First-principles data

compound, theory, valence offset (film less substrate) [eV], conduction offset (film less substrate) [eV]
Cu₃PSe₄(010)/Rb₂HgO₂(101) interface, r2SCAN+rVV10 with HSE06 band edges, -0.200, -2.52
ZnGa₂O₄(100)/monoclinic Ga₂O₃(100) interface, r2SCAN+rVV10 with HSE06 band edges, -1.67, -1.41